First-principles data

crystal & space group & theory & result & experiment \\
\hline
EuCN2 & I4/mcm, No. 140 & r2SCAN+rVV10 & ρ 6.06 g/cc; cohesion energy 5.90 eV per atom; DOS at the Fermi level 0.20 per eV per atom & - \\
Ta2Ni9Be & P-3m1 & DFT (PBEsol) & ρ 11.08 g/cc; DOS at the Fermi level 0.12 per eV per atom & - \\
PtK2F6 & P-3m1, No. 164 & r2SCAN+rVV10 & ρ 5.05 g/cc; signed distance to the hull of all other phases (positive above) -79 meV/atom; cohesion energy 3.89 eV per atom & - \\
zircon-type ThGeO4 & - & DFT (r2SCAN) & ρ 7.09 g/cc; signed distance to the hull of all other phases (positive above) -9 meV/atom; cohesion energy 6.55 eV per atom & density 7.08 g/cm³ (zircon (β), directly measured density) \\
kalsilite AlKSiO4 & P31c, No. 159 & DFT (r2SCAN) & ρ 2.61 g/cc; signed distance to the hull of all other phases (positive above) -53 meV/atom; cohesion energy 5.95 eV per atom & AlKSiO4 (kalsilite, hexagonal, P63): density 2.61 g/cm³ (specific gravity of mineral) \\
NiFe3Mn2As2 & Amm2, No. 38 & DFT (r2SCAN) & ρ 7.36 g/cc; signed distance to the hull of all other phases (positive above) 62 meV/atom; cohesion energy 4.06 eV per atom; DOS at the Fermi level 0.57 per eV per atom & - \\
BiMnO3 & Pnma & r2SCAN+U & ρ 8.56 g/cc; signed distance to the hull of all other phases (positive above) 32 meV/atom & BiMnO3 (perovskite): density 8.43 g/cm³ (from unit-cell volume) \\
LaRh2In & Fm-3m & DFT (PBE) & ρ 9.53 g/cc; signed distance to the hull of all other phases (positive above) 60 meV/atom; cohesion energy 5.06 eV per atom; DOS at the Fermi level 0.52 per eV per atom & - \\